Relaxed structures from a DFT study of interstitial H in amorphous In-Sn-Zn oxide (In:Sn:Zn = 3:1:2)

They can include metastable forms and reference structures, such as a clean host or a free molecule. Learned potentials proposed many of the starting structures, and made any amorphous part.

A periodic cell (HIn30O85Sn10Zn20, charge +1), relaxed in r2SCAN:
146
Lattice="12.3148 0 0 0 12.3148 0 0 0 12.3148" pbc="T T T"
O 5.721 6.763 0.031
O 11.069 11.572 0.135
In 3.493 3.86 0.175
In 3 10.312 0.206
In 7.776 2.533 0.336
O 3.594 8.211 0.318
Zn 11.486 2.71 0.472
Zn 1.879 1.434 0.573
O 2.058 5.283 0.589
O 1.529 11.788 0.561
Zn 6.619 10.996 0.739
O 10.144 8.6 0.771
O 6.204 1.269 0.915
In 9.856 5.324 0.925
O 8.188 6.566 0.914
O 11.863 4.599 0.98
Sn 6.596 5.32 1.116
Zn 2.184 7.143 1.059
O 6.783 9.043 1.101
O 8.956 0.915 1.281
O 4.992 4.139 1.526
Sn 11.787 8.049 1.651
Zn 8.542 8.233 1.786
In 5.095 8.06 1.865
O 11.691 1.537 1.984
O 7.978 4.069 2.031
O 2.148 2.756 2.068
In 12.289 11.837 2.075
O 2.967 9.879 2.261
H 8.848 10.502 2.273
In 1.059 4.598 2.433
O 10.594 6.656 2.547
O 1.122 7.566 2.709
O 11.984 9.816 2.664
O 6.341 11.372 2.777
O 5.848 6.314 2.888
In 6.167 1.204 2.985
Sn 9.938 1.362 2.99
O 8.84 9.811 2.952
In 4.33 10.931 3.336
In 4.516 4.646 3.499
O 2.681 5.473 3.517
O 1.402 12.06 3.637
O 4.257 0.65 3.832
In 2.357 1.633 3.795
O 10.171 3.157 3.776
O 5.179 8.939 3.844
In 1.593 9.446 3.885
O 10.847 12.142 3.878
O 8.089 1.384 3.994
O 5.917 3.078 3.974
In 8.142 3.8 4.104
In 7.092 9.994 4.338
O 0.15 4.872 4.354
In 10.505 10.146 4.377
In 10.842 6.23 4.599
Zn 6.114 6.88 4.936
O 7.565 8.064 5.098
O 3.156 10.62 5.066
O 0.756 1.954 5.233
O 3.401 3.04 5.184
O 9.099 5.32 5.238
O 10.416 8.188 5.239
In 1.792 6.161 5.269
Zn 11.425 3.159 5.371
O 2.526 8.107 5.364
O 0.136 10.056 5.358
O 5.155 5.229 5.507
O 8.777 10.467 5.62
In 0.483 12.162 5.633
Zn 8.238 1.577 5.938
O 5.691 10.742 5.877
Zn 4.031 12.243 5.945
Sn 5.346 3.161 6.014
O 7.35 3.379 6.121
Sn 4.136 9.204 6.097
O 0.002 6.671 6.378
O 9.87 2.574 6.553
Sn 8.885 8.608 6.56
In 1.933 3.124 6.655
O 5.16 7.627 6.736
Zn 12.164 8.6 6.718
O 5.098 1.279 6.798
O 2.21 0.104 6.92
O 0.029 3.731 7.144
In 8.807 4.582 7.19
O 2.369 5.3 7.223
O 11.278 12.001 7.166
Zn 6.945 11.287 7.284
Zn 4.383 5.757 7.36
O 8.019 0.63 7.589
O 8.447 6.933 7.772
O 4.846 3.745 7.901
O 10.457 9.043 7.884
O 7.598 9.499 7.902
O 3.798 9.997 7.947
In 10.042 1.116 8.072
Sn 0.054 5.475 8.09
O 0.843 9.733 8.155
In 6.542 7.783 8.411
O 10.385 5.202 8.459
Sn 2.217 11.201 8.558
In 4.191 1.759 8.697
O 2.329 2.697 8.668
Sn 11.395 10.687 8.73
O 7.996 3.935 9.023
O 5.519 6.126 9.037
O 12.089 7.155 9.144
O 6.564 11.469 9.31
Zn 7.184 1.02 9.373
In 9.98 7.166 9.432
O 0.572 12.193 9.433
O 10.836 2.301 9.545
Zn 2.591 4.932 9.483
O 3.638 12.262 9.507
O 9.8 11.654 9.642
In 0.575 2.318 9.684
In 6.042 4.175 9.813
Zn 8.104 10.317 9.755
O 0.684 4.561 9.915
O 2.545 6.928 9.855
In 4.822 10.519 9.917
O 5.693 2.02 10.113
In 9.704 3.952 10.225
In 1.098 8.408 10.173
O 5.711 8.631 10.232
O 8.684 8.487 10.474
O 11.734 9.742 10.491
O 2.528 10.003 10.471
O 4.093 4.718 10.687
O 8.381 1.488 10.846
In 4.352 6.994 10.793
O 10.381 5.811 11.141
Zn 0.318 11.923 11.321
Zn 10.121 9.581 11.535
O 0.393 1.757 11.647
Zn 0.177 5.596 11.602
Sn 9.446 0.096 11.722
Zn 4.953 0.96 11.748
O 6.983 4.246 11.738
Zn 7.17 8.074 11.703
O 3.339 1.956 11.798
O 8.229 10.857 11.849
O 4.872 11.244 12.033
O 0.512 7.56 12.242
O 9.726 3.381 12.266

A periodic cell (HIn30O85Sn10Zn20, charge +1), relaxed in HSE06:
146
Lattice="12.3148 0 0 0 12.3148 0 0 0 12.3148" pbc="T T T"
O 5.758 6.756 0.007
In 3.51 3.897 0.145
O 11.055 11.576 0.109
In 2.994 10.335 0.223
In 7.776 2.534 0.337
O 3.632 8.233 0.354
Zn 11.473 2.716 0.483
Zn 1.868 1.468 0.601
O 2.081 5.285 0.62
O 1.52 11.817 0.578
Zn 6.62 11.002 0.744
O 10.172 8.566 0.765
O 6.206 1.273 0.925
In 9.895 5.35 0.892
O 11.883 4.603 0.97
O 8.207 6.519 0.963
Sn 6.605 5.302 1.11
Zn 2.203 7.157 1.051
O 6.815 9.042 1.062
O 8.949 0.921 1.257
O 4.973 4.176 1.518
Sn 11.811 8.048 1.659
In 5.156 8.049 1.833
Zn 8.556 8.227 1.756
O 11.653 1.508 1.963
O 7.924 4.017 2.043
O 2.103 2.745 2.126
In 12.29 11.833 2.095
O 2.923 9.951 2.266
H 8.832 10.487 2.305
In 1.069 4.603 2.442
O 10.642 6.645 2.54
O 1.15 7.59 2.706
O 11.985 9.81 2.658
O 6.339 11.372 2.789
O 5.856 6.308 2.871
In 6.143 1.2 2.987
Sn 9.91 1.337 2.971
O 8.828 9.78 2.959
In 4.342 10.905 3.342
In 4.525 4.657 3.491
O 2.679 5.438 3.566
O 1.364 12.08 3.677
O 4.242 0.624 3.837
In 2.347 1.626 3.832
O 10.159 3.107 3.784
O 5.21 8.935 3.773
O 10.79 12.101 3.814
In 1.598 9.443 3.887
O 8.068 1.381 3.983
O 5.875 3.061 3.976
In 8.145 3.776 4.096
O 0.141 4.896 4.343
In 7.087 9.976 4.347
In 10.502 10.127 4.369
In 10.833 6.228 4.592
Zn 6.096 6.899 4.912
O 7.554 8.065 5.127
O 3.164 10.589 5.057
O 3.39 3.013 5.222
O 9.121 5.279 5.235
O 10.403 8.176 5.234
O 0.757 1.934 5.283
In 1.784 6.165 5.283
O 0.13 10.05 5.346
Zn 11.421 3.135 5.368
O 2.524 8.104 5.378
O 5.164 5.221 5.494
O 8.777 10.451 5.607
In 0.511 12.138 5.675
Zn 8.234 1.569 5.938
O 5.673 10.71 5.886
Zn 4.04 12.237 5.938
Sn 5.337 3.155 6.004
O 7.343 3.372 6.097
Sn 4.099 9.209 6.148
O 0.009 6.679 6.385
O 9.862 2.563 6.571
Sn 8.89 8.613 6.56
In 1.924 3.146 6.665
O 5.151 7.641 6.727
Zn 12.163 8.609 6.723
O 5.101 1.281 6.797
O 2.229 0.037 6.93
O 0.03 3.773 7.12
In 8.822 4.54 7.178
O 2.381 5.311 7.24
O 11.296 12.002 7.186
Zn 4.409 5.747 7.337
Zn 6.94 11.279 7.288
O 8.03 0.621 7.593
O 8.458 6.959 7.775
O 4.852 3.739 7.889
O 10.463 9.064 7.868
O 7.603 9.497 7.897
O 3.781 9.979 7.984
In 10.047 1.103 8.076
Sn 0.025 5.489 8.083
O 0.847 9.74 8.171
O 10.371 5.212 8.449
In 6.545 7.783 8.383
O 2.306 2.63 8.638
Sn 2.215 11.197 8.594
In 4.187 1.754 8.679
Sn 11.403 10.686 8.743
O 7.997 3.959 9.022
O 5.53 6.134 9.026
O 12.087 7.154 9.148
O 6.562 11.46 9.312
Zn 7.179 1.01 9.38
In 9.981 7.176 9.421
O 0.571 12.174 9.447
O 10.845 2.329 9.514
Zn 2.591 5.019 9.456
O 3.649 12.258 9.502
O 9.812 11.659 9.64
In 0.574 2.355 9.687
Zn 8.119 10.317 9.739
In 6.039 4.176 9.799
O 0.702 4.582 9.886
O 2.557 6.979 9.9
In 4.826 10.528 9.932
O 5.679 2.025 10.092
In 9.699 3.955 10.217
In 1.087 8.424 10.178
O 5.712 8.636 10.205
O 8.703 8.489 10.468
O 11.715 9.71 10.474
O 2.517 10.014 10.502
O 4.088 4.742 10.659
O 8.389 1.488 10.848
In 4.379 7.01 10.789
O 10.387 5.807 11.118
Zn 0.317 11.985 11.341
O 0.398 1.792 11.638
Zn 0.185 5.608 11.593
Zn 10.128 9.595 11.558
Sn 9.433 0.092 11.719
O 6.953 4.224 11.737
Zn 7.167 8.098 11.66
Zn 4.948 0.98 11.759
O 3.343 1.986 11.847
O 8.231 10.86 11.838
O 4.865 11.247 12.035
O 9.716 3.409 12.26
O 0.524 7.561 12.252

A periodic cell (HIn30O85Sn10Zn20, charge +1), relaxed in r2SCAN:
146
Lattice="12.3148 0 0 0 12.3148 0 0 0 12.3148" pbc="T T T"
O 5.733 6.775 0.029
In 3.469 3.867 0.161
O 3.589 8.205 0.186
In 3.039 10.327 0.183
O 11.052 11.551 0.153
In 7.775 2.57 0.377
Zn 1.868 1.416 0.571
Zn 11.44 2.716 0.559
O 2.071 5.302 0.607
O 1.539 11.763 0.554
O 10.164 8.428 0.666
Zn 6.673 11.006 0.791
O 6.185 1.319 0.94
In 9.89 5.417 0.895
O 11.885 4.609 0.958
O 8.189 6.602 0.996
Zn 2.214 7.166 1.004
Sn 6.601 5.356 1.136
O 6.713 9.062 1.063
O 8.949 0.951 1.295
O 4.974 4.179 1.492
Sn 11.814 8.033 1.605
Zn 8.546 8.339 1.794
In 5.038 8.111 1.855
O 11.658 1.504 2.033
In 12.263 11.811 2.041
O 2.131 2.764 2.052
O 7.894 4.059 2.074
O 3.094 9.762 2.23
In 1.039 4.631 2.452
O 10.699 6.624 2.554
O 1.172 7.556 2.637
O 12.002 9.786 2.6
O 6.294 11.39 2.77
O 5.786 6.35 2.885
In 6.135 1.211 3.007
Sn 9.906 1.309 3.044
O 8.784 9.743 2.985
In 4.333 10.918 3.366
In 4.5 4.678 3.455
O 2.642 5.412 3.603
O 1.422 11.995 3.559
In 2.313 1.608 3.754
O 10.133 3.13 3.77
O 4.219 0.644 3.852
O 5.185 8.907 3.902
In 1.613 9.37 3.862
O 10.849 12.087 3.924
O 8.043 1.399 4.031
O 5.807 3.079 3.996
In 8.13 3.809 4.124
In 10.398 10.042 4.241
In 7.154 9.955 4.285
O 0.124 4.84 4.375
In 10.856 6.224 4.613
Zn 6.038 6.931 4.912
O 0.589 1.838 5.097
O 3.12 10.607 5.072
O 9.107 5.32 5.238
O 7.513 8.042 5.216
O 3.258 2.956 5.315
Zn 11.417 3.217 5.349
O 10.427 8.15 5.298
O 0.097 9.975 5.28
In 1.841 6.045 5.407
O 2.557 8.042 5.358
O 5.037 5.252 5.514
In 0.319 12.067 5.473
O 8.775 10.463 5.676
O 5.687 10.757 5.852
Zn 4.066 12.233 5.912
Zn 8.173 1.655 5.978
Sn 5.244 3.193 6.016
O 7.272 3.447 6.131
Sn 4.144 9.202 6.08
O 0.04 6.634 6.411
O 9.852 2.644 6.557
Sn 8.888 8.606 6.582
In 1.796 2.466 6.713
Zn 12.132 8.579 6.688
O 5.097 1.29 6.789
O 5.152 7.652 6.809
O 2.119 0.208 6.856
O 0.196 3.713 7.098
O 11.263 12.034 7.149
In 8.819 4.623 7.199
Zn 7.022 11.278 7.217
Zn 4.44 5.811 7.38
O 2.394 5.588 7.547
O 8.022 0.664 7.597
O 8.48 6.917 7.81
O 10.463 9.02 7.92
O 7.622 9.512 7.936
O 3.743 10.056 7.906
O 4.789 3.755 7.955
In 10.045 1.167 8.054
Sn 0.146 5.434 8.125
O 0.792 9.791 8.134
O 10.46 5.183 8.45
In 6.588 7.794 8.438
Sn 2.17 11.251 8.528
In 4.297 1.71 8.711
O 2.355 2.561 8.736
Sn 11.335 10.723 8.699
H 2.578 6.935 8.81
O 8.021 3.948 9.028
O 5.574 6.122 9.063
O 12.151 7.13 9.195
Zn 2.759 4.477 9.262
O 6.547 11.496 9.268
Zn 7.229 1.006 9.409
In 10.023 7.168 9.431
O 0.552 12.248 9.431
O 10.851 2.333 9.537
O 3.618 12.263 9.481
O 9.776 11.712 9.624
O 2.623 7.244 9.737
In 0.572 2.279 9.796
In 6.082 4.182 9.839
Zn 8.087 10.344 9.757
O 0.81 4.526 9.93
In 4.813 10.536 9.876
O 5.732 2.037 10.154
In 9.719 3.961 10.239
In 0.995 8.53 10.216
O 5.685 8.65 10.207
O 8.659 8.475 10.461
O 11.662 9.834 10.501
O 2.428 10.098 10.471
O 4.05 4.764 10.661
In 4.4 6.967 10.778
O 8.399 1.523 10.88
O 10.417 5.815 11.121
Zn 0.315 11.82 11.311
Zn 0.235 5.568 11.578
Zn 10.042 9.613 11.578
O 0.327 1.719 11.73
Zn 7.168 8.095 11.709
Sn 9.448 0.122 11.758
Zn 4.948 0.972 11.787
O 3.315 1.967 11.772
O 6.994 4.282 11.751
O 8.236 10.869 11.816
O 4.891 11.266 12.001
O 0.552 7.565 12.179
O 9.712 3.441 12.302

A periodic cell (HIn30O85Sn10Zn20, charge +1), relaxed in HSE06:
146
Lattice="12.3148 0 0 0 12.3148 0 0 0 12.3148" pbc="T T T"
In 3.473 3.897 0.137
O 11.043 11.547 0.136
O 3.651 8.203 0.249
In 3.031 10.34 0.206
In 7.781 2.556 0.377
Zn 1.85 1.446 0.585
Zn 11.413 2.719 0.569
O 2.081 5.308 0.631
O 10.193 8.367 0.646
O 1.528 11.79 0.56
In 9.962 5.474 0.84
Zn 6.679 11.016 0.801
O 6.192 1.3 0.943
O 11.908 4.605 0.947
Zn 2.24 7.178 1.037
O 6.774 9.059 1.012
Sn 6.616 5.316 1.135
O 8.226 6.507 1.127
O 8.95 0.942 1.283
O 4.936 4.228 1.481
Sn 11.847 8.052 1.612
In 5.139 8.079 1.812
Zn 8.57 8.314 1.769
O 11.612 1.475 2.018
In 12.266 11.815 2.046
O 2.087 2.748 2.102
O 7.766 3.938 2.107
O 3.018 9.861 2.238
In 1.037 4.614 2.467
O 10.776 6.624 2.546
O 11.97 9.803 2.589
O 1.197 7.615 2.651
O 6.304 11.395 2.78
O 5.797 6.328 2.876
In 6.117 1.216 3.004
Sn 9.878 1.283 3.041
O 8.782 9.696 2.996
In 4.497 4.686 3.45
In 4.358 10.884 3.364
O 2.63 5.385 3.635
O 1.379 12.01 3.592
O 4.207 0.611 3.842
In 2.308 1.591 3.784
O 10.12 3.09 3.77
O 5.228 8.905 3.792
In 1.618 9.405 3.868
O 10.814 12.079 3.929
O 8.022 1.396 4.03
O 5.727 3.051 4.007
In 8.145 3.794 4.121
In 10.387 10.034 4.232
In 7.155 9.929 4.279
O 0.107 4.851 4.368
In 10.856 6.233 4.601
Zn 6.013 6.945 4.89
O 0.57 1.827 5.125
O 3.138 10.597 5.067
O 9.137 5.29 5.232
O 7.495 8.038 5.243
Zn 11.412 3.216 5.343
O 10.414 8.145 5.294
O 0.088 9.979 5.268
O 3.237 2.909 5.353
In 1.838 6.071 5.408
O 2.563 8.06 5.367
O 5.022 5.246 5.51
In 0.284 12.068 5.48
O 8.765 10.446 5.662
O 5.667 10.713 5.857
Zn 4.066 12.248 5.886
Zn 8.157 1.661 5.986
Sn 5.224 3.191 6.01
O 7.258 3.457 6.101
Sn 4.103 9.221 6.142
O 0.051 6.644 6.405
O 9.839 2.643 6.571
Sn 8.888 8.607 6.576
In 1.772 2.447 6.729
Zn 12.127 8.59 6.684
O 5.098 1.294 6.79
O 5.134 7.668 6.801
O 2.109 0.197 6.865
O 0.212 3.735 7.1
In 8.834 4.61 7.19
Zn 7.013 11.261 7.216
O 11.262 12.038 7.17
Zn 4.44 5.813 7.372
O 8.026 0.655 7.602
O 2.391 5.62 7.558
O 8.488 6.932 7.804
O 4.782 3.751 7.947
O 10.468 9.037 7.904
O 7.626 9.501 7.93
O 3.715 10.056 7.945
In 10.04 1.163 8.056
Sn 0.154 5.449 8.116
O 0.795 9.817 8.144
O 10.469 5.203 8.428
In 6.585 7.788 8.402
Sn 2.158 11.273 8.54
In 4.291 1.707 8.695
O 2.344 2.548 8.742
Sn 11.34 10.723 8.707
H 2.583 6.925 8.863
O 8.032 3.989 9.029
O 5.585 6.124 9.054
Zn 2.766 4.47 9.237
O 12.167 7.143 9.181
O 6.539 11.475 9.268
Zn 7.223 0.982 9.422
In 10.039 7.177 9.403
O 0.549 12.255 9.438
O 10.85 2.357 9.509
O 3.618 12.265 9.474
O 9.787 11.709 9.624
Zn 8.108 10.345 9.736
In 0.56 2.306 9.8
In 6.088 4.181 9.829
O 2.643 7.267 9.773
O 0.819 4.539 9.917
In 4.803 10.543 9.893
O 5.723 2.038 10.128
In 9.729 3.977 10.229
In 1 8.539 10.221
O 5.681 8.649 10.176
O 8.695 8.478 10.445
O 11.663 9.821 10.488
O 2.425 10.101 10.508
O 4.052 4.779 10.646
In 4.429 6.965 10.783
O 8.41 1.508 10.886
O 10.436 5.822 11.085
Zn 0.314 11.852 11.32
Zn 0.296 5.571 11.587
Zn 7.156 8.149 11.632
Zn 10.06 9.604 11.593
O 0.319 1.75 11.723
Sn 9.44 0.106 11.76
Zn 4.94 0.984 11.798
O 3.318 1.992 11.812
O 6.964 4.243 11.754
O 8.243 10.863 11.806
O 4.879 11.261 12.001
O 0.584 7.581 12.195
O 9.695 3.483 12.299
O 5.813 6.761 12.308

A periodic cell (HIn30O85Sn10Zn20, charge +1), relaxed in r2SCAN:
146
Lattice="12.3148 0 0 0 12.3148 0 0 0 12.3148" pbc="T T T"
O 5.72 6.849 0.065
O 11.119 11.641 0.121
In 3.517 3.786 0.173
O 3.52 8.167 0.25
In 2.969 10.279 0.172
In 7.744 2.556 0.336
H 5.826 10.054 0.317
Zn 1.898 1.392 0.545
Zn 11.504 2.738 0.479
O 2.031 5.174 0.57
O 1.527 11.755 0.564
O 10.2 8.472 0.7
O 6.378 9.387 0.836
In 9.784 5.321 0.913
O 6.096 1.496 0.968
O 11.806 4.65 1.011
O 8.144 6.705 0.959
Zn 2.185 7.027 0.993
Sn 6.573 5.388 1.135
O 8.874 0.825 1.302
O 4.968 4.226 1.525
Zn 7.742 10.832 1.47
Sn 11.854 8.027 1.591
In 4.962 8.102 1.871
O 11.646 1.553 1.984
O 8.005 4.176 2.034
In 12.259 11.854 2.047
O 2.139 2.705 2.064
Zn 8.912 8.013 2.127
O 3.097 9.814 2.239
In 1.05 4.54 2.428
O 10.518 6.728 2.582
O 11.985 9.807 2.588
O 1.16 7.563 2.655
O 5.8 6.378 2.892
O 8.691 9.733 2.876
O 6.461 11.437 2.909
In 6.156 1.244 2.999
Sn 9.903 1.352 2.988
In 4.425 10.931 3.32
In 4.497 4.669 3.505
O 2.651 5.46 3.504
O 1.388 12.015 3.6
O 4.259 0.64 3.817
In 2.349 1.59 3.795
O 10.16 3.155 3.765
O 5.234 8.946 3.835
In 1.611 9.489 3.842
O 10.824 12.124 3.859
O 8.075 1.442 4.006
O 5.908 3.121 3.977
In 8.139 3.811 4.113
In 10.42 10.1 4.229
O 0.137 4.873 4.338
In 7.132 9.946 4.402
In 10.846 6.217 4.626
Zn 6.075 6.885 4.952
O 3.187 10.62 5.019
O 0.726 1.929 5.202
O 3.378 3.018 5.178
O 7.559 8.01 5.181
O 10.411 8.18 5.222
O 9.104 5.313 5.253
In 1.787 6.163 5.263
O 2.519 8.115 5.321
O 0.091 10.042 5.275
Zn 11.4 3.144 5.361
O 5.104 5.235 5.517
O 8.819 10.443 5.627
In 0.414 12.135 5.589
O 5.688 10.718 5.909
Zn 4.015 12.242 5.944
Zn 8.196 1.595 5.956
Sn 5.318 3.173 6.021
O 7.323 3.401 6.134
Sn 4.121 9.206 6.092
O 12.308 6.674 6.381
O 9.846 2.57 6.553
In 1.908 3.094 6.645
Sn 8.91 8.594 6.581
O 5.125 7.621 6.745
Zn 12.144 8.623 6.651
O 5.072 1.286 6.797
O 2.164 0.078 6.862
O 0.006 3.717 7.124
In 8.791 4.588 7.206
O 2.335 5.286 7.205
O 11.257 11.988 7.163
Zn 6.935 11.273 7.311
Zn 4.343 5.758 7.386
O 7.994 0.625 7.59
O 8.453 6.915 7.801
O 4.824 3.748 7.914
O 10.462 9.013 7.902
O 7.612 9.491 7.905
O 3.758 9.976 7.933
In 10.026 1.105 8.056
Sn 0.052 5.46 8.083
O 0.809 9.731 8.115
In 6.536 7.779 8.399
O 10.383 5.172 8.473
Sn 2.189 11.198 8.515
In 4.187 1.774 8.724
O 2.309 2.686 8.663
Sn 11.376 10.676 8.723
O 7.986 3.897 9.028
O 5.528 6.112 9.036
O 12.07 7.114 9.181
O 6.586 11.451 9.347
Zn 7.163 1.016 9.372
O 0.561 12.204 9.414
O 3.626 12.25 9.435
Zn 2.576 4.914 9.526
In 9.963 7.145 9.453
O 10.813 2.25 9.573
O 9.783 11.66 9.631
In 0.563 2.282 9.685
In 6.044 4.172 9.828
O 2.564 6.91 9.805
Zn 8.1 10.282 9.772
O 0.664 4.535 9.909
In 4.802 10.517 9.888
O 5.694 2.018 10.138
In 1.099 8.385 10.138
In 9.689 3.915 10.227
O 5.696 8.63 10.194
O 2.448 10.014 10.434
O 8.667 8.478 10.487
O 11.738 9.764 10.501
O 4.102 4.716 10.711
In 4.368 6.999 10.773
O 8.344 1.481 10.865
O 10.32 5.774 11.152
Zn 0.369 11.832 11.287
Zn 0.13 5.564 11.578
Zn 10.127 9.61 11.573
Sn 9.506 0.142 11.679
O 0.409 1.786 11.663
Zn 4.986 0.846 11.811
O 3.374 1.89 11.785
O 7.017 4.327 11.752
Zn 7.224 8.076 11.769
O 8.442 10.802 11.939
O 4.786 11.181 11.957
O 0.538 7.497 12.18
O 9.711 3.341 12.284

A periodic cell (HIn30O85Sn10Zn20, charge +1), relaxed in HSE06:
146
Lattice="12.3148 0 0 0 12.3148 0 0 0 12.3148" pbc="T T T"
O 5.745 6.832 0.046
In 3.541 3.834 0.142
O 11.122 11.657 0.099
In 2.955 10.309 0.19
In 7.753 2.552 0.328
O 3.555 8.19 0.29
H 5.83 10.043 0.285
Zn 11.496 2.744 0.488
Zn 1.896 1.447 0.593
O 2.056 5.183 0.601
O 1.527 11.807 0.589
O 10.216 8.451 0.713
O 6.389 9.383 0.791
In 9.803 5.327 0.886
O 6.117 1.495 0.979
O 11.819 4.657 1.004
O 8.158 6.674 0.955
Zn 2.193 7.05 0.987
Sn 6.588 5.368 1.125
O 8.879 0.842 1.282
O 4.965 4.245 1.517
Zn 7.73 10.8 1.485
Sn 11.864 8.023 1.606
In 5.024 8.081 1.831
O 11.619 1.529 1.963
O 8.003 4.16 2.035
O 2.096 2.709 2.131
Zn 8.932 7.984 2.134
In 12.26 11.848 2.065
O 3.027 9.89 2.247
In 1.062 4.561 2.437
O 10.537 6.716 2.58
O 11.982 9.8 2.587
O 1.166 7.57 2.658
O 5.821 6.362 2.87
O 8.673 9.7 2.882
O 6.451 11.432 2.923
In 6.137 1.232 3.002
Sn 9.887 1.333 2.971
In 4.421 10.905 3.323
In 4.509 4.674 3.495
O 2.661 5.439 3.548
O 1.351 12.036 3.644
O 5.259 8.939 3.747
O 4.244 0.615 3.817
In 2.338 1.583 3.832
O 10.159 3.108 3.78
In 1.606 9.486 3.847
O 10.776 12.092 3.801
O 8.062 1.444 3.993
O 5.881 3.105 3.974
In 8.15 3.788 4.103
In 10.408 10.09 4.224
O 0.138 4.905 4.324
In 7.12 9.927 4.402
In 10.843 6.216 4.626
Zn 6.056 6.903 4.928
O 3.195 10.588 5.015
O 3.373 2.998 5.207
O 9.126 5.275 5.249
O 7.545 8.01 5.199
O 10.393 8.171 5.208
O 0.733 1.908 5.261
In 1.78 6.171 5.272
O 2.509 8.116 5.341
O 0.082 10.038 5.267
Zn 11.397 3.111 5.371
O 5.117 5.226 5.501
O 8.807 10.428 5.611
In 0.447 12.108 5.639
O 5.666 10.68 5.92
Zn 4.023 12.229 5.94
Zn 8.197 1.591 5.957
Sn 5.315 3.166 6.008
O 7.32 3.396 6.111
Sn 4.077 9.21 6.152
O 12.31 6.682 6.381
O 9.841 2.557 6.576
Sn 8.911 8.596 6.574
In 1.907 3.126 6.651
O 5.115 7.632 6.733
Zn 12.14 8.634 6.659
O 5.077 1.288 6.789
O 2.186 0.005 6.881
O 0.013 3.757 7.102
In 8.8 4.56 7.194
O 2.341 5.303 7.222
O 11.27 11.985 7.188
Zn 6.936 11.26 7.309
Zn 4.371 5.747 7.359
O 8.003 0.614 7.592
O 8.462 6.934 7.796
O 4.827 3.741 7.894
O 10.463 9.031 7.879
O 7.615 9.482 7.897
O 3.738 9.955 7.98
In 10.027 1.088 8.065
Sn 0.029 5.476 8.07
O 0.81 9.739 8.135
In 6.538 7.776 8.375
O 10.375 5.184 8.457
O 2.292 2.622 8.628
Sn 2.184 11.192 8.563
In 4.185 1.765 8.7
Sn 11.381 10.672 8.744
O 7.988 3.929 9.027
O 5.536 6.117 9.023
O 12.072 7.114 9.175
O 6.589 11.434 9.349
Zn 7.159 0.998 9.383
In 9.969 7.158 9.433
O 0.555 12.189 9.429
O 3.639 12.246 9.434
O 10.824 2.28 9.538
Zn 2.575 5.006 9.504
O 9.789 11.659 9.638
In 0.56 2.331 9.675
In 6.039 4.172 9.81
Zn 8.116 10.271 9.752
O 0.682 4.559 9.88
O 2.57 6.966 9.855
In 4.809 10.523 9.905
O 5.683 2.026 10.108
In 1.079 8.405 10.148
In 9.691 3.925 10.209
O 5.697 8.631 10.167
O 8.679 8.469 10.475
O 11.691 9.7 10.473
O 2.428 10.025 10.469
O 4.098 4.743 10.681
In 4.389 7.024 10.767
O 8.354 1.464 10.871
O 10.326 5.774 11.128
Zn 0.377 11.984 11.319
O 0.428 1.828 11.647
Zn 0.121 5.583 11.569
Zn 10.129 9.597 11.592
Sn 9.489 0.118 11.688
O 6.991 4.301 11.75
Zn 7.244 8.06 11.747
Zn 4.976 0.861 11.834
O 3.384 1.927 11.843
O 8.451 10.785 11.955
O 4.772 11.184 11.957
O 0.539 7.502 12.196
O 9.707 3.362 12.262
